Simulation summary

Task: estimate the RPBE on r2SCAN geometries result for a lattice O atom given an initial recoil energy in Al$_2$O$_3$ (corundum structure, bonded to 4 Al, 190-atom cell at 0 K, kicked along [0.96 -1 0.04 0.74], 29° from pointing at a bonded neighbour, on a line that passes 0.8 Å from the O atom 2.6 Å ahead, one trajectory after a recoil of 46.9 eV) (remark: not checked against measurements).
Answer: energy stored in the relaxed damage 11.07 eV

Q: What does r2SCAN molecular dynamics give for a lattice C atom given an initial recoil energy in C in Fd-3m, No. 227 (bonded to 4 C, 184-atom cell at 0 K, kicked along [-1 -0.52 -0.09], 43° from pointing at a bonded neighbour, on a line that passes 0.8 Å from the C atom 2.4 Å ahead) (remark: not checked against measurements)?
A: The energy stored in the relaxed damage (after a recoil of 39.1 eV) is 11.84 eV and the energy stored in the relaxed damage (after a recoil of 42.8 eV) is 20.29 eV.

Task: estimate the r2SCAN molecular dynamics result for a lattice Si atom given an initial recoil energy in Si$_3$N$_4$ (β-Si3N4 structure, bonded to 4 N, 182-atom cell at 0 K, kicked along [0.18 -0.36 0.18 -1], 49° from pointing at a bonded neighbour, on a line that passes 0.8 Å from the Si atom 4.1 Å ahead) (remark: not checked against measurements).
Answer: energy stored in the relaxed damage (after a recoil of 67.5 eV) 9.49 eV and energy stored in the relaxed damage (after a recoil of 74 eV) 12.15 eV

Q: What does r2SCAN molecular dynamics give for a lattice N atom given an initial recoil energy in AlN in P6$_3$mc, No. 186 (wurtzite structure, bonded to 4 Al, 192-atom cell at 0 K, kicked along [0.11 0.08 -0.19 -1], 10° from pointing at a bonded neighbour, on a line that passes 0.3 Å from the Al atom 1.9 Å ahead) (remark: not checked against measurements)?
A: The energy stored in the relaxed damage (after a recoil of 51.4 eV) is 9.56 eV.